Computed values

PBEsol gives fluorite-type NiSi2 (under uniaxial strain of -4.5% in the [001] direction, other dimensions fixed) a nearest-neighbor distance averaged over all atoms of 2.300 angstrom, a minimum first-shell distance around Si of 2.300 angstrom and a longest Si–X distance (X = first-shell neighbor) of 2.300 angstrom.
PBE gives TaHfSi2 [Pmmn] (remark: doubtful: it includes the strain energy of another functional's geometry) an enthalpy of formation of -0.35 eV/atom.